First-principles data

- monoclinic PbSSeSn [#6], two-dimensional crystal, layer count 1: HSE06 (remark: doubtful) electron affinity 3.92 eV